Computed values

compound	space group	method	result
BaCu2(PO4)2·H2O	P212121	r2SCAN+U	theoretical VBM–CBM gap 2.31 eV
FeMn3V4	#47	r2SCAN+SOC	magneto-crystalline anisotropy energy density K_MCA 0.053 MJ/m³; MCA energy 0.0044 meV per magnetic atom; total spin magnetisation (μ₀M_spin) 0.16 T
Ni2SnTb2	#127	DFT (r2SCAN)	average volume per atom 19.7 A^3/atom
FePtSc2	#123	DFT (r2SCAN)	PDOS(EF) of scandium 3d orbitals per eV per atom of Sc 0.56; PDOS(EF) of iron 3d orbitals per eV per atom of Fe 1.76; PDOS(EF) of platinum 5d orbitals per eV per atom of Pt 0.18
C16H13BrO2S	#2	r2SCAN+rVV10	C–H nearest-neighbor distance 1.08 Å; C–O nearest-neighbor distance 1.37 Å; dNN(C–C) 1.38 Å; O–S nearest-neighbor distance 1.50 Å; C–Br nearest-neighbor distance 1.91 Å
Ag6Ba2Ga3	#189	DFT (r2SCAN)	average net Bader charge per Ba atom 1.26 e; average net Bader charge per Ag atom -0.37 e; average net Bader charge per Ga atom -0.11 e
Y2WO6 (yttrium oxytungstate)	#19	r2SCAN shifted to the HSE06 gap	direct-transition absorption onset at α = 1 × 10⁴ cm⁻¹ 4.94 eV; theoretical absorption onset energy minus bandgap 0.11 eV; direct-transition absorption onset at α = 10 × 10⁴ cm⁻¹ 5.20 eV; α_direct at λ = 589 nm 0.00 per μm; ideal solar conversion efficiency of a 0.5 micron thick PV cell without phonon-assisted absorption 0.0 %
CoPt(NH3)4(C2O4)2·4H2O	#23	r2SCAN+U+rVV10	CBM effective mass 27.00 m0
LaNi3Pd2	#191	DFT (r2SCAN)	interband imaginary permittivity ε″ at 0.5 eV 44; interband imaginary permittivity ε″ at 0.75 eV 30; interband imaginary permittivity ε″ at 1 eV 37; interband imaginary permittivity ε″ at 1.25 eV 34; interband imaginary permittivity ε″ at 1.5 eV 31; interband imaginary permittivity ε″ at 2 eV 22
BaCuSn2	#63	DFT (r2SCAN)	ΔEf -0.43 eV/atom
SnCl4·2H2O	Pbcn	DFT (r2SCAN)	Eg (r2SCAN, no SOC) 3.41 eV
BaSrZnN2	I4mm	DFT (r2SCAN)	Vzz(Ba) 21.3 ×10²¹ V/m²; asymmetry parameter of the electric field gradient at Ba 0.00; modulus of the barium nuclear quadrupole coupling e²Qq/h 122 MHz; highest NQR transition frequency for Ba 60.8 MHz; Vzz(Sr) 6.27 ×10²¹ V/m²; asymmetry parameter of the electric field gradient at Sr 0.00
LaScY6	#123	DFT (r2SCAN)	Y–Sc nearest-neighbor distance 3.53 Å; dNN(Y–Y) 3.53 Å; La–Y nearest-neighbor distance 3.60 Å
MgP2Ru2	#139	DFT (r2SCAN)	resistivity × MFP, worst axis 16.7 ×10⁻¹⁶ Ω m²
InLuRh	#62	DFT (r2SCAN)	real permittivity ε′ at 633 nm 0.40; ε2 at 633 nm 16
AgAu2In3SrY2	#38	DFT (r2SCAN)	interband imaginary permittivity ε″ at 3 eV 14; interband imaginary permittivity ε″ at 5 eV 4.5
AlLi2O4Tl	#121	DFT (r2SCAN)	Vzz(Li) 0.065 ×10²¹ V/m²; asymmetry parameter of the electric field gradient at Li 0.00; modulus of the lithium nuclear quadrupole coupling e²Qq/h 0.063 MHz; highest NQR transition frequency for Li 0.031 MHz; Vzz(Tl) 22.4 ×10²¹ V/m²; asymmetry parameter of the electric field gradient at Tl 0.00
Ag5Al2	#15	DFT (r2SCAN)	Ag–Al nearest-neighbor distance 2.77 Å
Ba2NpO6Rb3	#12	DFT (r2SCAN)	valence-band effective DOS at 300 K 8e+20 cm⁻³; splitting between the top valence band and the next same-spin band 0.50 eV; energy separation between the spin-up and spin-down valence-band maxima 2.00 eV
C17H14N2O3	P-1	r2SCAN+SOC	spin splitting of the valence band 0.00 meV; valence-band spin-splitting constant 0.00 eV Å; conduction band spin-splitting energy 0.00 meV; k-linear conduction-band spin-splitting coefficient 0.00 eV Å
SSe3Y4	#65	DFT (r2SCAN)	Vzz(S) 0.15 ×10²¹ V/m²; asymmetry parameter of the electric field gradient at S 0.98; modulus of the sulfur nuclear quadrupole coupling e²Qq/h 0.247 MHz; highest NQR transition frequency for S 0.142 MHz
BaSi2B2O8	Pnma	DFT (r2SCAN)	O 2p electron count per atom (filled states) 5.1; oxygen 2p band centre (filled states only, valence band top at zero) -2.86 eV
Cl7Ga2SbTe4	#14	r2SCAN+SOC	spin splitting of the valence band 0.00 meV; valence-band spin-splitting constant 0.00 eV Å; conduction band spin-splitting energy 0.00 meV; k-linear conduction-band spin-splitting coefficient 0.00 eV Å
AtO5V	#9	r2SCAN+rVV10	average volume per atom 13.4 A^3/atom